When monoclinic Rb3BiNp2Se6 in No. 12 is calculated with r2SCAN+rVV10, the electron effective mass m_e* at 5° to [101] is 2.9 m_0, the electron effective mass along [010] is 5.5 m_0 and the [10−1]-direction electron mass is 5.6 m_0.